Computed values

Formula & Symmetry & Case & Functional & Result \\
\hline
(001)-oriented NpS2 surface & #129 & 14.9 Å thick layer & r²SCAN & density of electronic states g(E) within roughly 0.2 eV on either side of the Fermi level 0.658 states/eV per atom; spin polarisation of the electronic states near the Fermi level 72.42 %; largest local spin magnetic moment μ_spin 3.595 μB \\
(110)-oriented GaIr2W surface & #123 & 6.0 Å thick layer & r²SCAN & density of electronic states g(E) within roughly 0.2 eV on either side of the Fermi level 0.746 states/eV per atom \\
(311)-oriented L12 Ru3Nb surface & - & 3.5 Å thick layer & GGA-PBEsol & density of electronic states g(E) within roughly 0.2 eV on either side of the Fermi level 1.600 states/eV per atom \\
La3PSe2 & C2/m & (010) surface, 6.4 Å film & GGA-PBEsol & density of electronic states g(E) within roughly 0.2 eV on either side of the Fermi level 0.396 states/eV per atom \\